Calculated properties

NbMoCo4 (space group P-3m1), (10-10) surface, 4.0 Å film by hybrid DFT (HSE06) -> density of states within about 0.2 eV of the Fermi level 0.351 states/eV per atom, spin polarisation near the Fermi level -0.53 %
Pt8In (space group I4/mmm), (100) surface, 16.8 Å film by DFT (r2SCAN) -> density of states within about 0.2 eV of the Fermi level 1.038 states/eV per atom
monoclinic Ni<sub>5</sub>Cu<sub>6</sub> (space group No. 12) by DFT (LDA) -> density of states within about 0.4 eV of the Fermi level 1.225 states/eV per atom
trigonal W<sub>3</sub>VS<sub>4</sub>Se<sub>4</sub> (space group No. 156), Va<sub>Se</sub><sup>0</sup> center (site 3 of 4), 36-site supercell, all Δμ = 0 relative to the elemental phases by rVV10 -> defect formation energy 2.48 eV